Calculated properties

According to ωB97M-V//ωB97X-D3(BJ), the gas-phase dissociation NiCl2(NCMe) → NiCl2 + MeCN (NCMe: acetonitrile) (remark: not checked against measurements) has a D_0 of 0.91 eV.
According to B2GP-PLYP-D3(BJ)//ωB97X-D3(BJ), the gas-phase dissociation SiH3(dmae) → SiH3 + dmae (dmae: 2-dimethylaminoethoxo) (remark: not checked against measurements) has a D_0 of 4.79 eV.
According to B2GP-PLYP-D3(BJ)//ωB97X-D3(BJ), the gas-phase dissociation SiMe2 → SiMe + CH3 (remark: not checked against measurements) has a D_0 of 3.06 eV.
According to ωB97M-V//ωB97X-D3(BJ), the splitting of a free HNO3 molecule into neutral NO3 and H fragments (parent molecule: nitric acid) (remark: not checked against measurements) has a D_0 of 4.43 eV.
At the PBE0-D3(BJ)//ωB97X-D3(BJ) level, the gas-phase dissociation Zr(O)H → ZrO + H (remark: not checked against measurements; a ground state's spin is unsure) shows a D_0 of 2.76 eV.
At the r²SCAN-D4//ωB97X-D3(BJ) level, the splitting of a free PbI2 molecule into neutral PbI and I fragments (remark: not checked against measurements) shows a D_0 of 2.35 eV.
According to r²SCAN-D4//ωB97X-D3(BJ), the gas-phase dissociation SnH3(SiMe3) → SnH3 + SiMe3 (remark: not checked against measurements) has a D_0 of 2.74 eV.
According to B2GP-PLYP-D3(BJ)//ωB97X-D3(BJ), the gas-phase dissociation WF6(NHMe2) → WF5(NHMe2) + F (remark: not checked against measurements) has a D_0 of 3.88 eV.
According to B2GP-PLYP-D3(BJ)//ωB97X-D3(BJ), the splitting of a free MoO2S molecule into neutral MoOS and O fragments (remark: not checked against measurements) has a D_0 of 6.12 eV.
According to ωB97M-V//ωB97X-D3(BJ), the gas-phase dissociation AsMe2(SMe) → AsMe2 + SMe (remark: not checked against measurements) has a D_0 of 2.58 eV.
According to PBE0-D3(BJ)//ωB97X-D3(BJ), cleavage of the IrO–OH bond in gas-phase IrO(OH) (remark: not checked against measurements; a ground state's spin is unsure) has a D_0 of 4.31 eV.
According to r²SCAN-D4//ωB97X-D3(BJ), the splitting of a free WH2F4 molecule into neutral WHF4 and H fragments (remark: not checked against measurements) has a D_0 of 2.26 eV.
At the r²SCAN-D4//ωB97X-D3(BJ) level, the splitting of a free C3H6 molecule into neutral CH3CHCH and H fragments (parent molecule: propene) (remark: not checked against measurements) shows a D_0 of 4.51 eV.
According to PBE0-D3(BJ)//ωB97X-D3(BJ), cleavage of the MgH–NH2 bond in gas-phase MgH(NH2) (remark: not checked against measurements) has a D_0 of 3.40 eV.
According to r²SCAN-D4//ωB97X-D3(BJ), the gas-phase dissociation ZnEt(OH) → ZnEt + OH (remark: not checked against measurements) has a D_0 of 4.20 eV.
According to CCSD(T)//ωB97X-D3(BJ), the gas-phase dissociation SiMe2(nPr) → SiMe(nPr) + CH3 (remark: not checked against measurements) has a D_0 of 2.63 eV.
At the B2GP-PLYP-D3(BJ)//ωB97X-D3(BJ) level, the Pt + F dissociation channel of the isolated PtF molecule (remark: not checked against measurements; a ground state's spin is unsure) shows a D_0 of 3.42 eV.
At the ωB97M-V//ωB97X-D3(BJ) level, the gas-phase dissociation RhO(OH) → RhO + OH (remark: not checked against measurements) shows a D_0 of 3.03 eV.
According to B2GP-PLYP-D3(BJ)//ωB97X-D3(BJ), the gas-phase dissociation WO2H(OiPr) → W(O)H(OiPr) + O (remark: not checked against measurements) has a D_0 of 7.66 eV.
At the B2GP-PLYP-D3(BJ)//ωB97X-D3(BJ) level, the gas-phase dissociation FeCp(CO)2 → Fe(CO)2 + Cp (remark: not checked against measurements; spin-contaminated) shows a D_0 of 3.99 eV.
At the B2GP-PLYP-D3(BJ)//ωB97X-D3(BJ) level, the gas-phase dissociation BH2(OtBu) → BH(OtBu) + H (remark: not checked against measurements) shows a D_0 of 4.31 eV.
At the CCSD(T)//ωB97X-D3(BJ) level, the gas-phase dissociation AlEtCl → AlEt + Cl (remark: not checked against measurements) shows a D_0 of 3.61 eV.
At the PBE0-D3(BJ)//ωB97X-D3(BJ) level, the splitting of a free ZnFCl molecule into neutral ZnCl and F fragments (remark: not checked against measurements) shows a D_0 of 4.99 eV.
According to CCSD(T)//ωB97X-D3(BJ), the splitting of a free CH3OO molecule into neutral OCH3 and O fragments (parent molecule: methylperoxyl radical) (remark: not checked against measurements) has a D_0 of 2.53 eV.